## diamond-cubic germanium, defect pair of a substitutional N impurity and the O interstitial, at the measured lattice, charge 0, spin 1/2, about C1 symmetry, nucleus: Ge with 4 Ge at 2.45 Å, 4.03 Å from the atom with the most spin, the lower in isotropic coupling's size of 2 such
DD-PBE0 on HSE06 geometries results
remark: rough, as it's sensitive to the k-mesh; the isotropic part lacks core polarization
isotropic ⁷³Ge hyperfine coupling a: -9.22 MHz
axial ⁷³Ge hyperfine coupling b (A∥ = a + 2b): -2.02 MHz

## rutile germanium dioxide in P4<sub>2</sub>/mnm, defect pair of As at the Ge position and a missing Ge atom, charge -2, spin 1/2, about C1 symmetry, nucleus: Ge with 6 O at 1.87 to 1.92 Å, 1.92 Å from the atom with the most spin
r2SCAN on HSE06 geometries results
remark: the isotropic part lacks core polarization
isotropic ⁷³Ge hyperfine coupling a: 11.0 MHz
axial ⁷³Ge hyperfine coupling b (A∥ = a + 2b): 0.29 MHz